{"formula": "intermetallic ZrIn2", "sg": "Cmmm", "xc": "DFT (r2SCAN)", "partial DOS of Zr 4d states at E_F per eV and Zr atom": 0.70, "partial DOS of In 5s states at E_F per eV and In atom": 0.033, "partial DOS of In 5p states at E_F per eV and In atom": 0.13}
{"formula": "SrCaF4 (strontium calcium fluoride)", "sg": "R-3m", "xc": "r2SCAN with spin–orbit coupling", "r2SCAN gap with SOC [eV]": 7.62}
{"formula": "SrCaMn2O6 (strontium calcium manganese oxide)", "sg": "I-42m", "xc": "r2SCAN+U", "energy above hull (E_hull) [meV atom⁻¹]": 44, "ρ_calc [g/cc]": 5.20}
{"formula": "ThVO4F", "sg": "C2/m", "xc": "DFT (r2SCAN)", "effective mass of holes at 7° to the ab-plane normal [m_0]": 2.3, "hole effective mass at 7 degrees from the crystallographic a direction [m_0]": 4.2, "hole effective mass along b [m_0]": 17}
{"formula": "H3 Mg1 N2 Rb1", "sg": "Pnma", "xc": "r2SCAN with spin–orbit coupling", "SOC-induced valence-band spin splitting [meV]": 0.00, "VB spin-splitting coefficient α [eV Å]": 0.00, "spin splitting Δ_CB [meV]": 0.00, "spin-splitting coefficient α for conduction electrons [eV Å]": 0.00}
{"formula": "FrCuO (francium copper oxide)", "sg": "Cmcm", "xc": "hybrid DFT (HSE06)", "computed minimum direct band gap [eV]": 1.94, "computed E_g^SOC [eV]": 1.91, "computed smallest direct gap including spin–orbit coupling (SOC) [eV]": 1.94}
{"formula": "intermetallic BaRhGa3", "sg": "Imma", "xc": "DFT (r2SCAN)", "free-carrier plasma energy without interband screening [eV]": 2.09, "minimum unscreened plasma energy over polarizations [eV]": 1.96, "lowest plasmon energy [eV]": 12.12, "solar absorptance α_s (opaque) [%]": 46, "visible light transmission (VLT) through a 10 nm film [%]": 19, "width of the hyperbolic region [eV]": 0.00}
{"formula": "O8 Pu1 Se2 Sr1", "sg": "P-1", "xc": "DFT (r2SCAN)", "magnetic moment per atom [Bohr magnetons per atom]": 0.17}
{"formula": "RbKPaO4", "sg": "I4mm", "xc": "DFT (r2SCAN)", "nearest-neighbour Pa–O distance [Å]": 2.00, "nearest-neighbour Rb–O distance [Å]": 2.74, "nearest-neighbour K–O distance [Å]": 2.80}
{"formula": "Ra4Mn3AmO12 (radium manganese americium oxide)", "sg": "R-3m", "xc": "hybrid DFT (HSE06)", "computed minimum direct band gap [eV]": 2.80}
{"formula": "Si2 Te2 Ti5", "sg": "Cmce", "xc": "DFT (r2SCAN)", "partial DOS of Ti 3d states at E_F per eV and Ti atom": 0.68, "partial DOS of Si 3p states at E_F per eV and Si atom": 0.064, "partial DOS of Te 5s states at E_F per eV and Te atom": 0.006, "partial DOS of Te 5p states at E_F per eV and Te atom": 0.077}
{"formula": "intermetallic TaMoPt6", "sg": "Pmm2", "xc": "DFT (r2SCAN)", "E_f [eV/atom]": -0.54}
{"formula": "Mg3MoN4", "sg": "C2/m", "xc": "r2SCAN shifted to the HSE06 gap", "b-axis refractive index at 589 nm": 2.50, "n(589 nm) at 36° from the a axis": 2.50, "n (λ = 589 nm, E at 36° to c)": 2.57}
{"formula": "C8H8N4O2S", "sg": "Cc", "xc": "r2SCAN+rVV10", "stiffness coefficient c44 [GPa]": 4.8, "stiffness coefficient c55 [GPa]": 4.3, "stiffness coefficient c66 [GPa]": 7.1, "stiffness coefficient c15 [GPa]": -3.1, "stiffness coefficient c25 [GPa]": -2.3, "stiffness coefficient c35 [GPa]": -3.6}
{"formula": "DyNiGe (dysprosium nickel germanide)", "sg": "Pnma", "xc": "DFT (r2SCAN)", "average QTAIM charge of Dy [e]": 1.55, "average QTAIM charge of Ni [e]": -0.65, "average QTAIM charge of Ge [e]": -0.90}
{"formula": "intermetallic Sc3Cu3Bi4", "sg": "I-43d", "xc": "r2SCAN shifted to the HSE06 gap with spin–orbit coupling", "linear absorption coefficient (direct transitions, 589 nm) [per μm]": 79, "ideal PCE at 0.5 μm absorber thickness (direct transitions only) [%]": 9.3}